DFT results

amorphous In-Zn-O with In:Zn = 1:3, Zn atom (bonded to 4 O; 2.73 Å from the defect) at interstitial H (charge +1; as a hydroxyl; nearest metals Zn at 2.3 Å, Zn at 2.3 Å, Zn at 2.5 Å, Zn at 2.5 Å and In at 2.6 Å) by HSE06 on r2SCAN geometries (remark: such values missed their lab check; a learned potential made the glass; the sign means little, as η is near 1) -> ⁶⁷Zn NQCC (C_Q) -11.2 MHz
TiN(100) (clean surface), TiCl4 adsorbed on a full inhibitor layer of acetic acid (bound by AcOH → C2H3O2* + ½ H2; 5.6 per nm²), less one molecule per cell,, surface cell area 1.78 nm² by transition-state theory on rev-vdW-DF2//r2SCAN+rVV10 (remark: not checked against measurements; with estimated vibrations) -> Arrhenius activation energy Ea,des for desorption of the intact molecule, T = 250 °C 1.30 eV, log10(k_des/s⁻¹) for molecular desorption at 150 °C 2.7, log10(k_des/s⁻¹) for molecular desorption at 250 °C 5.7, log10(k_des/s⁻¹) for molecular desorption at 350 °C 7.7
the fcc Cu(111) / D019 Al3Y(0001) junction, listed from the bottom up, matched at 19:3 surface cells, strained by up to 0.5%, each crystal's close-packed rows turned from the last one's by 7° by PBEsol + Landauer transport (remark: the same calculation in r2SCAN missed its lab check on sharp joins of pure metals; an idealized interface) -> RA product 1.12 fΩ m², average probability that an electron coming from the lower Cu is reflected 63.8 %, mean electron reflection probability for incidence from the upper Al3Y 26.6 %, Landauer conductance divided by cross-sectional area 0.4043 ×10¹⁵ S/m²
HCOOH adsorbed on Si(100)-(2×1), with one OH and one H on each dimer, and every OH on the same side of the row, coverage 0.85 per nm², intact by r2SCAN+rVV10 (remark: at best metastable, as a reacted form is lower in r2SCAN+rVV10) -> shortest H···acceptor distance in an O-H···O hydrogen bond from the adsorbate 1.63 Å, largest C-O bond length change upon adsorption -0.036 Å, largest O-H bond length change upon adsorption 0.034 Å, largest C-H bond length change upon adsorption 0.001 Å
alpha-quartz SiO2 (P3221), vacancy of O next to a vacancy of O, in its lowest form at each charge by HSE (remark: not checked against measurements) -> lowest eigenvalue of the elastic dipole tensor in charge state 0 (positive for lattice expansion) -12.4 eV, intermediate eigenvalue of the elastic dipole tensor in charge state 0 (positive for lattice expansion) -3.7 eV, highest principal component of the elastic dipole tensor, P_max (charge state 0, positive for expansion of the host) -0.6 eV
HfF4(NH3)⁻(g, loosely bound complex) → HfF3(NH3)(g) + F⁻(g) by ωB97M-V//ωB97X-D3(BJ) (remark: not checked against measurements; the ion is at best metastable; a dipole-bound anion wouldn't show in this basis) -> dissociation energy at 0 K 3.34 eV
amorphous InGaZnO4 of low density (4.75 g/cm³), In atom (bonded to 4 O; 2.50 Å from the defect) at interstitial H (charge -1; as H on metal; nearest metals Zn at 1.6 Å, In at 2.5 Å, Zn at 2.7 Å, Zn at 3.0 Å and In at 3.1 Å) by r²SCAN (remark: such values missed their lab check, which had only other elements; a learned potential made the glass; usually not the lowest form at this charge; includes a lasting rearrangement of the glass) -> ¹¹⁵In quadrupolar coupling constant C_Q -354 MHz, asymmetry parameter of the nuclear quadrupole interaction 0.16
amorphous oxide with a metal composition of In:Ga:Zn = 5:1:6, Zn atom (bonded to 4 O; to 5 O without the defect; 3.53 Å from the defect) at interstitial H (charge -1; as a hydroxyl; nearest metals In at 2.6 Å, Zn at 2.6 Å, In at 2.7 Å, Zn at 2.7 Å and In at 2.8 Å) by LAK on r2SCAN geometries (remark: such values missed their lab check; a learned potential made the glass; the structure isn't a minimum in HSE06; it may ionize in a larger cell; metals trap two of the electrons, and in HSE06 such forms are almost never as stable as charge +1) -> ⁶⁷Zn NQCC (C_Q) -21.6 MHz
(001)-oriented polar orthorhombic ZrO2 (space group Pca2_1) between short-circuited tantalum-terminated TaN(111) electrodes, film thickness 8 cation planes, misfit strain taken up by rock-salt TaN, sharp interfaces, no domain walls, P measured from cubic fluorite by LDA on r2SCAN+rVV10 geometries (remark: the same calculation in r2SCAN+rVV10 missed its lab check; an electrode reconstructed; includes any change in the interface's bonding) -> ferroelectric modulation of the electron barrier height (polarisation away from minus towards the electrode) -0.51 eV
gas-phase reaction SiH3N(C(CH3)(NCH(CH3)2))(CH(CH3)2) → HiPr-amd + SiH2, HiPr-amd: N,N'-diisopropylacetamidine by ωB97M(2)//PBE0-D3(BJ) (remark: the same calculation in ωB97M-V missed its lab check on main-group barriers; the saddle lies below the separated products) -> ΔH‡(298 K), single step 145.6 kJ/mol
orthorhombic Hf0.5Zr0.5O2(100) slab supported on non-crystalline Al2O3, Zr atom (bonded to 7 O at 2.06 to 2.34 Å; 4.1 Å into the orthorhombic Hf0.5Zr0.5O2 from the interface) in a stack by PBEsol ΔSCF on HSE06 geometries (remark: atoms' shifts narrowly missed their lab check; one small model of the interface; the alloy is an ordered stand-in) -> Zr 3d core-level shift relative to the mean binding energy inside orthorhombic Hf0.5Zr0.5O2 0.16 eV, initial-state part of the Zr 3d shift (relative to the mean line inside the orthorhombic Hf0.5Zr0.5O2) 0.16 eV, final-state (screening) part of the Zr 3d shift (relative to the mean line inside the orthorhombic Hf0.5Zr0.5O2) 0.00 eV
amorphous Ga-Zn-O with Ga:Zn = 5:1, Ga atom (bonded to 4 O at 1.81 to 1.94 Å), quenched structure 1, no defects by r2SCAN with semicore states (remark: such values missed their lab check; a learned potential made the glass) -> nuclear quadrupole coupling constant C_Q of ⁷¹Ga -21.3 MHz
wurtzite AlN with Zn on 6.25% of the cation sites and compensating vacancies on 2.08% of the N sites, zero pressure, one Al45Zn3N47 SQS by r2SCAN+rVV10 -> effective coordination number (ECN) of Al 3.9, average bond distance of Al to its bonded neighbors 1.886 Å, effective coordination number (ECN) of Zn 3.6, average bond distance of Zn to its bonded neighbors 1.994 Å, effective coordination number (ECN) of N 4.0, average bond distance of N to its bonded neighbors 1.890 Å
ordered Ge0.25Si0.75 (#115), H replacing Ge (H_Ge), ordered alloy, chemical potentials referenced to the elemental phases by rev-vdW-DF2 with HSE06 band edges (remark: not checked against measurements) -> midgap formation energy 2.84 eV, ground-state defect charge for EF − EV = Eg/2 -1 e
magnesium-doped ZrO2, antipolar orthorhombic phase (Pbca), 3.12% of cation sites doped, 1.56% of oxygen sites vacant as compensation, Zr31MgO63 SQS supercell, one configuration, matched to the polar phase's (001) plane at +3% biaxial strain, own lowest-energy orientation by r2SCAN+rVV10 -> volume per cation site 34.66 Å3, half the trace of the in-plane stress tensor (tensile positive) 9.9 GPa
α-Al2O3 (#167), Mo interstitial (Mo_i), charge 0, atom: Al with 6 O at 1.83 to 2.17 Å and 1 Mo at 2.22 Å, 2.2 Å from the defect by r2SCAN ΔSCF (remark: such values missed their lab check, which had only other elements) -> Al 2p core-electron binding energy shift (ΔCEBE) relative to the pristine lattice -1.01 eV, initial-state term of ΔEB(Al 2p) (defective minus perfect crystal) -0.31 eV, screening contribution to the Al 2p binding-energy shift with respect to the pristine crystal -0.70 eV
single N atom adsorbed on Ag(111) by transition-state theory on PBEsol with r2SCAN+rVV10's prefactor (remark: the same calculation in r2SCAN+rVV10 missed its lab check on barriers) -> hopping rate per path in the easiest direction at 25 °C 1.6e+07 s⁻¹, hopping rate per path in the easiest direction at 100 °C 2.3e+08 s⁻¹, hopping rate per path in the easiest direction at 250 °C 4.8e+09 s⁻¹, hopping rate per path in the easiest direction at 400 °C 2.6e+10 s⁻¹
gaseous MoH3, name: molybdenum trihydride by binary-encounter-Bethe (BEB) theory on Hartree-Fock orbitals with an ωB97M-V threshold (remark: not checked against measurements; Hartree-Fock's electronic state may differ from DFT's) -> peak electron-impact total ionization cross section (TICS) 6.81 Å², electron energy E_max at peak ionization cross section 64 eV
bare RuAl(110), surface Al atom (bonded to 6 Ru and 3 Al, and to O of the adsorbate; 0.1 Å above the adsorbate-free surface's top heavy atom) beside reacted MoOCl4 (split into Cl3MoO (on Al and Ru) and Cl (on Al and Ru)), coverage 1.00 per nm² by RPBE ΔSCF on r2SCAN+rVV10 geometries (remark: its lab check passed, but had no case like this; its calibration, in a metal, may not carry over; other products may be lower) -> Al 2p3/2 binding energy (referenced to the Fermi level, calibrated to one measured line) 72.25 eV
LaCl⁻ formation by electron attachment to gas-phase LaCl2 with loss of a neutral chlorine atom by B2GP-PLYP-D3(BJ)//ωB97X-D3(BJ) (remark: not checked against measurements; spin-contaminated) -> thermodynamic threshold (T = 0 K) 4.35 eV
wurtzite GaN with Sc on 16.7% of the cation sites, (0001) film at +1% biaxial strain, one quasi-random Ga40Sc8N48 cell by r²SCAN (remark: the same calculation in r2SCAN+rVV10 missed its lab check) -> ε∞ (E ⊥ c) 5.64, optical dielectric constant along the c-axis 5.75
2H-MoSe2:Ta (P63/mmc, [Ta] = 5.0×10²⁰ cm⁻³, 3.12% of Mo sites), periodically doped layered bulk, dopants neutral, r2SCAN+rVV10 cell kept as before doping by r2SCAN on r2SCAN+rVV10 geometries (remark: the same calculation in HSE06 missed its lab check) -> relative spin-orbit correction to the hole conductivity mass (host bands held rigid, equal hole density) 0.0 %
bcc W Σ5 (210)[001] symmetrical tilt grain boundary with Si impurity, A = 0.90 nm² per solute by GGA-PBEsol (remark: the same calculation in r2SCAN missed its lab check) -> segregation energy at the most stable site, relative to a substitutional site in bulk W (negative = favorable segregation) -2.06 eV
the reaction iPr-amd* + H2O* → HiPr-amd* + OH* on Cu(111), HiPr-amd: N,N'-diisopropylacetamidine, iPr-amd: N,N'-diisopropylacetamidinate by rev-vdW-DF2 (remark: not checked against measurements) -> ΔEr (each adsorbed species calculated separately) -0.18 eV